harmonic transition-state theory on rev-vdW-DF2 run on O-transfer step from adsorbed CCHCHCO to the Rh(111) surface, CCHCHCO* → CCHCHC* + O* (remark: this method missed its lab check on barriers) finished: decadic logarithm of the forward rate coefficient in s⁻¹ at 200 °C = -4.5, decadic logarithm of the forward rate coefficient in s⁻¹ at 300 °C = -1.4, decadic logarithm of the forward rate coefficient in s⁻¹ at 400 °C = 0.9, log₁₀(k_−1/s⁻¹), reverse step, per site with θ = 1 for each reacting adsorbate, T = 300 °C = -1.5
HSE06 on r2SCAN geometries run on heavily Sb-doped Si3Ge (P-4m2) with 2.08% substitution on the Si sublattice (7.5×10²⁰ cm⁻³), ordered alloy, periodic array of neutral dopants, site beside 2 Si and 2 Ge, at the undoped r2SCAN lattice, site symmetry mm2, no spin-orbit coupling (remark: this method missed its lab check; another form is close in energy, and other methods may prefer it) finished: calculated dopant-induced band-gap change ΔE_g between host-derived band edges = -0.046 eV
HISS run on O2 molecule at an interstitial site in amorphous InGaZnO with an In:Ga:Zn ratio of 1:2:1, in the configuration beside a void that for defect charge 0 is triplet-state O2, one oxygen atom having a 2.37 Å bond to zinc and the other no bond to a metal (remark: a learned potential made the glass; not checked against measurements, and a related check on crystals missed; one site in one model; includes a lasting rearrangement of the glass) finished: effective Hubbard correlation energy U of the defect = -0.07 eV
PBE0-D3(BJ)/SMD//B3LYP-D4 run on aqueous cleavage of the B-O bond of [B(OH)2F-OSiH3]⁻ (a cluster model of borosilicate glass) by water, 3 further explicit waters, in pure water, dissociative path (remark: this method missed its lab check) finished: ΔG‡ at 25 °C (maximum rise in G from the reactants or any prior minimum) = 58.7 kJ mol⁻¹, per-bond log10 TST rate (rate in s⁻¹) in water alone at T = 25 °C = 2.5
dielectric-dependent r2SCAN hybrid on r2SCAN geometries run on Te1 Zn1 (F-43m, #216), undissociated screw dislocation, Burgers vector 1/2⟨110⟩, line along ⟨110⟩, core structure: shuffle set, in the middle of a six-membered ring, dipole array with cores 21 Å apart (remark: not checked against measurements) finished: total dislocation energy per unit length, core plus elastic = 0.541 eV/Å
r2SCAN+rVV10 run on amorphous InGaZnO4 with a surface OH density of 6.9 nm⁻², surface Ga atom (bonded to 5 O; 4.4 Å below the adsorbate-free surface's top heavy atom) beside reacted H2S (split into SH (on Zn) and H (on O)), adsorbed at an areal density of 0.86/nm² (remark: one small patch, and a learned potential made the glass; the surface is metastable, as it has a lower form; other products may be lower) finished: shortest Ga-O bond distance = 1.87 angstrom, Ga-O bond length (max) = 2.00 angstrom
r2SCAN+rVV10 run on amorphous SiO2 with one OH group to six Si (modelled as Si36O75H6), reaction Si-OH + H2 → Si-H + H2O of one molecule with one Si-OH bond, at one 1.62 Å bond picked for a low transition state, with the attacked Si bonded to 4 O, and the leaving O to 1 H and 1 Si at an angle of 118° to the bond (remark: the glass is a bond-switching model) finished: ZPVE contribution to the reactant-complex energy (w.r.t. the infinitely separated molecule and glass) = 0.10 eV, ZPE(TS) − ZPE(free gas) − ZPE(empty glass) = 0.12 eV, vibrational zero-point term in the reaction energy (starting from the free molecule and the gas-free glass, ending with the by-product as free gas) = 0.16 eV
r2SCAN run on Rh self-diffusion along the coincidence interface of Rh(111) with TiN(001), lattices matched 16:11 by surface cells, in-plane rotation 4.3°, TiN lattice strained to fit by 2.4% and -0.8% (remark: this method missed its lab check; an idealized interface) finished: sum of migration energy along [-101] and any defect formation energy = 2.09 eV, sum of migration energy along [1-21] and any defect formation energy = 2.09 eV, minimum activation energy over directions, referenced to bulk diffusion = -1.62 eV
transition-state theory with Eckart tunneling on CCSD(T)//ωB97X-D3(BJ) run on abstraction reaction AlCl3 + SiH3 → AlCl2 + SiH3Cl in the gas phase (remark: this method's rates of abstraction were about tenfold off measurements) finished: log10 of the high-pressure-limit rate constant (cm³ molecule⁻¹ s⁻¹) at 100 °C = -18.4, log10 of the high-pressure-limit rate constant (cm³ molecule⁻¹ s⁻¹) at 200 °C = -17.3, log10 of the high-pressure-limit rate constant (cm³ molecule⁻¹ s⁻¹) at 300 °C = -16.6, log10 of the high-pressure-limit rate constant (cm³ molecule⁻¹ s⁻¹) at 400 °C = -16.1
ωB97X-D3(BJ) run on gaseous Si(OMe)(OEt)⁻, doublet, anion of: ethoxo(methoxo)silicon (remark: more diffuse functions might bind the anion more; the ion is at best metastable) finished: Hirshfeld charge of the silicon atom = -0.28 e, methoxo ligand charge (Hirshfeld) = -0.35 e, net Hirshfeld charge on the ethoxide ligand = -0.36 e, Hirshfeld atomic spin population of silicon = 0.78, methoxido ligand spin population from Hirshfeld analysis = 0.10, Hirshfeld spin on the OEt group = 0.12
LAK on r2SCAN geometries run on amorphous oxide with a metal composition of In:Ga:Zn = 2:1:1, O atom (bonded to 2 In and 1 Ga at 1.83 to 2.14 Å), defect-free, melt-quenched sample 4 (remark: such values missed their lab check; a learned potential made the glass) finished: nuclear quadrupole coupling constant C_Q of ¹⁷O = 5.87 MHz
PBE0-D3(BJ)/SMD//B3LYP-D4 run on H3PO4-assisted aqueous reaction Si(OSiH3)2(NH2)-NHSiH3 + H2O (Si–N cleavage, Si oxynitride cluster model), associative attack at 1 molar etchant, with 3 more water molecules included explicitly (remark: this method missed its lab check) finished: free energy of adduct intermediate IM3 with respect to the isolated reactants at 25 °C = -17.0 kJ mol⁻¹, G(TS4) − G(separated reactants) at 25 °C (TS4 involving 2 H transfers) = -15.3 kJ mol⁻¹, ΔG(INT4) vs. separated reactants (adduct, 25 °C) = -22.8 kJ mol⁻¹, free energy of TS5 (Si-O bond breaking) at 25 °C with respect to the separated reactants = 6.6 kJ mol⁻¹, Gibbs free energy of the fifth intermediate (adduct) relative to the separated reactants at 25 °C = -22.2 kJ mol⁻¹, Gibbs free energy of TS6 (Si-N bond cleavage) relative to the separated reactants at 25 °C = 1.0 kJ mol⁻¹
ωB97M-V//r2SCAN+rVV10 run on atomic O adsorbed on bare tetragonal SrTiO3(001), TiO2-ended, coverage 0.83 per nm² (remark: not checked against measurements; the real surface's reconstruction is left out) finished: binding energy to the surface (negative if bound) = -2.50 eV, E(adsorbate/surface) − E(surface) − ½E(O2) = 0.18 eV
HSE06 on r2SCAN geometries run on Al1 N1 (P63mc, #186), wurtzite-type, sheared along [0001] on (10-10) with the remaining stresses relaxed to zero (remark: past the first instability in r2SCAN; on a coarse k-mesh that may miss the band edges) finished: band gap at the r2SCAN maximum stress = 4.10 eV
ωB97M-V//PBE0-D3(BJ) run on gas-phase reaction TiCp2Cl2 + H2O → TiCpCl2(OH) + CpH (remark: not checked against measurements; the barrier from the reactants' complex may be much higher) finished: Δ‡H (one step, 298 K, from separated reactants) = 99.7 kJ mol⁻¹, one-step free-energy barrier at T = 298 K and p = 1 bar, measured from the isolated reactants = 142 kJ mol⁻¹, one-step free-energy barrier at T = 500 K and p = 1 bar, measured from the isolated reactants = 171 kJ mol⁻¹, one-step free-energy barrier at T = 700 K and p = 1 bar, measured from the isolated reactants = 200 kJ mol⁻¹
ωB97M-V//ωB97X-D3(BJ) run on dissociative electron capture by gaseous NbO(NH2)2 to give Nb(NH2)2⁻ and atomic oxygen (remark: not checked against measurements) finished: thermochemical threshold at 0 K = 7.27 eV
r2SCAN+rVV10 run on an adatom of Pd on free-standing monolayer PdS2 (pentagonal) (remark: not checked against measurements) finished: defect formation energy in the neutral charge state, with the Pd chemical potential set by fcc Pd = 1.71 eV, E_f (q = 0, S-rich) = 2.35 eV, E_f (q = 0, Pd-rich) = 1.71 eV
ωB97X-D3(BJ) run on gas-phase oxidative addition Ru(C2H5)Cp(CO) + NH3 → RuH(C2H5)(NH2)Cp(CO) finished: nitrogen–hydrogen distance across the broken bond in the product = 2.21 angstrom, residual N···H Mayer bond order in the product after cleavage of that bond = 0.05, newly formed Ru–N bond distance in the product = 2.06 angstrom, MBO(Ru–N) for the new bond in the product = 0.90, newly formed Ru–H bond distance in the product = 1.57 angstrom, MBO(Ru–H) for the new bond in the product = 0.76
HSE06 run on ferroelectric LiNbO3 (R3c, #161), In on the Nb site (remark: the carriers may be the host's own; a charge may not be stable; the host's gap is unsure) finished: (3+/4+) level relative to the valence band maximum = 0.81 eV, (3+/4+) level's depth below the conduction band minimum = 4.42 eV
transition-state theory on r2SCAN+rVV10 run on clean Mo(110), reaction MoO2Cl2 → MoOCl2* + O* at a full inhibitor layer of phenol (bound by phenol → C6H5O* + ½ H2; 2.6 per nm²), lateral cell area 1.54 nm², under 10 Pa of gas (remark: not checked against measurements; from a constrained structure, not a true saddle; with estimated vibrations) finished: activation energy of the reaction from the adsorbed state, from the local Arrhenius slope at 400 °C = 0.24 eV, log10 of the frequency factor for reaction of the adsorbed molecule in s⁻¹ at 400 °C = 13.2, log10 of the forward rate constant from the adsorbed state (s⁻¹) at 400 °C = 11.4, log10 of the rate constant of the reverse reaction in s⁻¹ at 400 °C = 7.8, log10 of the forward rate per site in s⁻¹ at 400 °C, ignoring the reverse reaction = 4.0
PBE0-D3(BJ)//ωB97X-D3(BJ) run on dissociative electron capture by gaseous NbFCl2 to give NbFCl⁻ and atomic chlorine (remark: not checked against measurements; a ground state's spin is unsure) finished: thermochemical threshold at 0 K = 3.47 eV
CCSD(T)//ωB97X-D3(BJ) run on gaseous CNMe, name: methyl isocyanide finished: vertical ionization energy = 11.30 eV, first adiabatic ionization energy = 11.26 eV
CCSD(T)//ωB97X-D3(BJ) run on gas-phase dissociation SbMe3 → SbMe2 + CH3 (remark: not checked against measurements) finished: bond dissociation energy D_0 = 2.49 eV
rev-vdW-DF2 run on AlMe3 adsorbed on TiN(111), with a full layer of O in the places of the next N, adsorbed as the whole molecule, 1.08 per square nanometre (remark: not checked against measurements; an idealized termination; at best metastable, as a reacted form is lower in r2SCAN+rVV10; a bond of the surface opens) finished: adsorption energy with respect to half a free trimethylaluminum dimer = -0.46 eV